Calculated properties

r²SCAN gives Y6PtAs2S3 [C2/m] a mean Bader basin volume (Y) of 15.3 Å³, a mean Bader basin volume (Pt) of 34.1 Å³, a mean Bader basin volume (As) of 32.1 Å³ and a mean Bader basin volume (S) of 28.5 Å³.